Calculated properties

formula; space group; theory; result
(10-11) AlB2-type GdB2 surface; -; RPBE; E_ads(H) from RPBE -1.19 eV
Sr3Co(CN)3; P6_3/m, no. 176; r2SCAN; "modulus of elasticity in shear 28 GPa; modulus of elasticity 73 GPa"
Y2ZnSe; Cmcm; r2SCAN; bulk modulus B 74 GPa
(101) ScRhSb surface; Pnma, no. 62; RPBE; E_ads(H) from RPBE -0.23 eV